At the transition-state theory on r2SCAN+rVV10 level, one HF molecule in amorphous SiO_x (x = 1.75) in a supercell of composition Si40O70 (at one cell's bottleneck, in a ring of 8 Si and 7 O atoms, centred 2.09 Å from the nearest atom of the undisturbed glass, closest contact H to O 1.57 Å) (remark: not checked against measurements; the glass is a bond-switching model; one of the path's saddles is unconfirmed, so the barrier may be too low; uncertain by an order of magnitude or more; a real film may be far more permeable) shows a log10 of the permeability in mol/(m s Pa) (that cell's, dilute gas, 200 °C) of -17.5, a log10 of the permeability in mol/(m s Pa) (that cell's, dilute gas, 400 °C) of -16.8 and a log10 of the permeability in mol/(m s Pa) (that cell's, dilute gas, 900 °C) of -16.0.